Simulation summary

Compound; Symmetry; Case; Theory; Remark; Result
Cd4ZnTe5; I-4; -; r2SCAN; -; hole mass (harmonic mean over directions) 0.212 m_e
Cd4ZnSe5; R3m; -; LDA; doubtful: the gap is so narrow that the bands may be inverted; hole mass (harmonic mean over directions) 0.093 m_e
InSbSe3; Cmc21, No. 36; 2D slab, 2 ML; r2SCAN+D3(BJ); -; hole mass (harmonic mean over directions) 0.327 m_e
ClSbSe; R-3m, No. 166; 2D slab, 2 ML; PBEsol+D3(BJ); -; hole mass (harmonic mean over directions) 0.969 m_e
SrBaCdPbTe4; P-1; -; LDA; doubtful; hole mass (harmonic mean over directions) 0.488 m_e
MgAl2Se4 (magnesium aluminum selenide); R-3m, No. 166; 2D slab, 1-layer-thick film; HLE17; -; hole mass (harmonic mean over directions) 0.745 m_e
Ge2Ir3Mn3SiZr3; Imm2, No. 44; -; r2SCAN; -; "hole mass (harmonic mean over directions) 0.338 m_e; energy of mixing from ZrMnIrGe and ZrMnIrSi in the F-43m structure -0.888 meV/atom"
Cd3MgSTe3; P3m1, No. 156; -; mBEEF; -; hole mass (harmonic mean over directions) 0.315 m_e